Computed values

amorphous In-Ga-Zn-O (In:Ga:Zn = 1:2:1), O atom (bonded to 1 In and 2 Ga; 3.56 Å from the defect) (the lower in coupling of 2 such) at an O vacancy holding two H (charge +2; as one H on metal and a hydroxyl; the missing O was bonded to 1 In, 1 Ga and 1 Zn; nearest metals Zn at 1.9 Å, Ga at 2.1 Å, In at 2.9 Å, Ga at 3.3 Å and Ga at 3.3 Å) by HSE06 on r²SCAN geometries (remark: such values missed their lab check; a learned potential made the glass; the sign means little, as η is near 1) => quadrupole coupling C_Q of ¹⁷O 3.93 MHz
amorphous indium zinc oxide with an atomic In:Zn ratio of 5:1, O atom (bonded to 3 In and 1 Zn; 3.45 Å from the defect) at an O vacancy (charge 0; the missing O was bonded to 2 In and 1 Zn; nearest metals Zn at 1.7 Å, In at 2.1 Å, In at 2.5 Å, Zn at 2.7 Å and In at 3.0 Å) by HSE06 on r²SCAN geometries (remark: such values missed their lab check; a learned potential made the glass; it may ionize in a larger cell) => quadrupole coupling C_Q of ¹⁷O 5.81 MHz
amorphous Ga-Zn oxide (Ga:Zn = 1:5), O atom (bonded to 1 Ga and 3 Zn; 3.63 Å from the defect) at interstitial H (charge +1; as a hydroxyl; nearest metals Zn at 2.4 Å, Zn at 2.5 Å, Zn at 2.5 Å, Zn at 2.6 Å and Zn at 2.6 Å) by LAK on r²SCAN geometries (remark: such values missed their lab check; a learned potential made the glass) => quadrupole coupling C_Q of ¹⁷O -2.52 MHz
amorphous gallium zinc oxide with an atomic Ga:Zn ratio of 2:1, O atom (of a hydroxyl; neighbours Ga at 1.88 Å (which has 5 O), Zn at 2.01 Å (5 O); H at 0.972 Å; 0.97 Å from the defect) at interstitial H (charge -1; as a hydroxyl; nearest metals Ga at 2.4 Å, Zn at 2.5 Å, Zn at 2.7 Å, Ga at 3.2 Å and Ga at 3.2 Å) by r²SCAN (remark: such values missed their lab check; a learned potential made the glass; metals trap two of the electrons; the sign means little, as η is near 1) => quadrupole coupling C_Q of ¹⁷O -6.08 MHz, field-gradient asymmetry η 0.90
amorphous-phase In$_2$O$_3$, O atom (bonded to 4 In; 3.38 Å from the defect) at interstitial H (charge -1; as a hydroxyl; nearest metals In at 2.5 Å, In at 2.6 Å, In at 2.8 Å, In at 2.8 Å and In at 3.0 Å) by r²SCAN (remark: such values missed their lab check; a learned potential made the glass; it may ionize in a larger cell; metals trap two of the electrons, and in HSE06 such forms are almost never as stable as charge +1; includes a lasting rearrangement of the glass; the sign means little, as η is near 1) => quadrupole coupling C_Q of ¹⁷O 1.58 MHz, field-gradient asymmetry η 0.91
low-density amorphous InGaZnO$_4$ (4.75 g/cm³), O atom (bonded to 1 In, 1 Ga and 1 Zn; 3.00 Å from the defect) at an O vacancy holding two H (charge 0; as two H on metals; the missing O was bonded to 2 In, 1 Ga and 1 Zn; nearest metals In at 2.0 Å, Ga at 2.3 Å, Zn at 2.6 Å, In at 2.6 Å and Zn at 3.5 Å) by r²SCAN (remark: such values missed their lab check; a learned potential made the glass; includes a lasting rearrangement of the glass) => quadrupole coupling C_Q of ¹⁷O 4.92 MHz, field-gradient asymmetry η 0.53
amorphous gallium zinc oxide with an atomic Ga:Zn ratio of 5:1, O atom (bonded to 2 Ga and 1 Zn; 1.75 Å from the defect) at interstitial H (charge -1; as a hydroxyl; nearest metals Ga at 2.3 Å, Ga at 2.6 Å, Ga at 2.7 Å, Zn at 3.0 Å and Ga at 3.2 Å) by HSE06 on r²SCAN geometries (remark: such values missed their lab check; a learned potential made the glass; metals trap two of the electrons; includes a lasting rearrangement of the glass) => quadrupole coupling C_Q of ¹⁷O -4.53 MHz
amorphous In-Ga-Zn-O (In:Ga:Zn = 5:1:6), O atom (bonded to 2 In and 2 Zn; 3.01 Å from the defect) at interstitial H (charge -1; as a hydroxyl; nearest metals Zn at 2.2 Å, Zn at 2.4 Å, In at 2.5 Å, Zn at 2.7 Å and In at 2.7 Å) by HSE06 on r²SCAN geometries (remark: such values missed their lab check; a learned potential made the glass; it may ionize in a larger cell; metals trap two of the electrons, and in HSE06 such forms are almost never as stable as charge +1; the sign means little, as η is near 1) => quadrupole coupling C_Q of ¹⁷O -1.50 MHz
amorphous In-Ga-Zn oxide (In:Ga:Zn = 1:4:1), O atom (bonded to 2 In and 1 Ga at 1.86 to 2.10 Å), defect-free, quenched sample 8 by HSE06 on r²SCAN geometries (remark: such values missed their lab check; a learned potential made the glass) => quadrupole coupling C_Q of ¹⁷O 6.81 MHz
amorphous In-Ga-Zn-O (In:Ga:Zn = 10:1:1), O atom (bonded to 2 In, 1 Ga and 1 Zn; 3.07 Å from the defect) at an O vacancy holding one H (charge +1; as H on metal; the missing O was bonded to 2 Ga and 1 Zn; nearest metals Ga at 1.8 Å, Zn at 1.9 Å, Ga at 2.8 Å, Ga at 3.2 Å and In at 3.5 Å) by HSE06 on r²SCAN geometries (remark: such values missed their lab check; a learned potential made the glass) => quadrupole coupling C_Q of ¹⁷O 4.32 MHz
amorphous In-Ga-Zn-O (In:Ga:Zn = 3:2:1), O atom (bonded to 2 In and 2 Ga; 2.79 Å from the defect) at interstitial H (charge +1; as a hydroxyl; nearest metals Ga at 2.4 Å, In at 2.6 Å, Ga at 2.7 Å, Ga at 2.7 Å and In at 3.2 Å) by HSE06 on r²SCAN geometries (remark: such values missed their lab check; a learned potential made the glass) => quadrupole coupling C_Q of ¹⁷O 3.47 MHz
amorphous In-Ga oxide (In:Ga = 2:1), O atom (bonded to 3 In and 1 Ga; 3.99 Å from the defect) at an O vacancy (charge +2; the missing O was bonded to 2 In and 2 Ga; nearest metals Ga at 2.3 Å, Ga at 2.3 Å, In at 2.4 Å, In at 2.4 Å and In at 3.6 Å) by LAK on r²SCAN geometries (remark: such values missed their lab check; a learned potential made the glass) => quadrupole coupling C_Q of ¹⁷O -2.58 MHz